When Sc3URe8 (space group P3m1, #156) is calculated with MS1, the D(E) averaged from about 0.4 eV below to about 0.4 eV above E_F is 1.053 states/eV per atom, the spin polarization near the Fermi level is 12.49 % and the maximum atom-resolved spin moment is 1.038 μ_B. We ran HSE on the Ra2TlTaO6(1 1 0) surface (space group Fm-3m, #225) (film 12.0 angstroms in thickness) and found that its calculated minimum direct energy gap is 1.980 eV.